- [CoF(OH)(H2O)4] species in an aqueous medium, octahedral, quartet: ωB97M-V/SMD//B3LYP-D4 with 12 explicit outer waters Σq_IAO(outer H2O) -0.01 e
- [Cu(C5H7O2)(H2O)] species in an aqueous medium, T-shaped, singlet, ligand bound by 2 carbonyl O; ligand, in any protonation state: acetylacetonate: ωB97M-V/SMD//B3LYP-D4 with 12 explicit outer waters Σq_IAO(outer H2O) -0.07 e
- [Al(C5H8NO4)(OH)(H2O)4]⁺(aq), octahedral, singlet, ligand bound by 1 carboxyl O, protonated at amine N; ligand, in any protonation state: L-glutamate: ωB97M-V/SMD//B3LYP-D4 with 12 explicit outer waters Σq_IAO(outer H2O) 0.15 e
- [Sr(C2O4)(H2O)6] species in an aqueous medium, square antiprismatic, singlet, ligand bound by 2 carboxyl O; ligand, in any protonation state: oxalate: ωB97M-V/SMD//B3LYP-D4 with 12 explicit outer waters Σq_IAO(outer H2O) 0.12 e
- aqueous [La(H2PO4)(H2O)8]²⁺, tricapped trigonal prismatic, singlet, ligand bound by 1 phosphoryl O, protonated at phosphoryl O ×2; ligand, in any protonation state: phosphate: ωB97M-V/SMD//B3LYP-D4 with 12 explicit outer waters Σq_IAO(outer H2O) 0.46 e
- [AgI(H2O)] species in an aqueous medium, linear, singlet: ωB97M-V/SMD//B3LYP-D4 with 12 explicit outer waters Σq_IAO(outer H2O) 0.10 e
- [TaF7]²⁻(aq), capped trigonal prismatic, singlet: ωB97M-V/SMD//B3LYP-D4 with 12 explicit outer waters Σq_IAO(outer H2O) -0.35 e
- [TaCl6]- (solvent: water), octahedral, singlet: ωB97M-V/SMD//B3LYP-D4 with 12 explicit outer waters Σq_IAO(outer H2O) -0.08 e
- [Co(H3SiO4)(H2O)5]⁺(aq), octahedral, quartet, ligand bound by 1 O, protonated at O ×3; ligand, in any protonation state: silicate: ωB97M-V/SMD//B3LYP-D4 with 12 explicit outer waters Σq_IAO(outer H2O) 0.38 e
- aqueous [La(NO3)(H2O)7]²⁺, square antiprismatic, singlet, ligand bound by 1 O; ligand, in any protonation state: nitrate: ωB97M-V/SMD//B3LYP-D4 with 12 explicit outer waters Σq_IAO(outer H2O) 0.62 e
- [Ru(C7H6N2)(OH)(H2O)4]²⁺(aq), octahedral, doublet, ligand bound by 1 ring N, protonated at ring N; ligand, in any protonation state: benzimidazole: ωB97M-V/SMD//B3LYP-D4 with 12 explicit outer waters Σq_IAO(outer H2O) 0.56 e
- aqueous [Ga(HO2)(H2O)5]²⁺, octahedral, singlet, ligand bound by 1 O, protonated at O; ligand, in any protonation state: peroxide: ωB97M-V/SMD//B3LYP-D4 with 12 explicit outer waters Σq_IAO(outer H2O) 0.72 e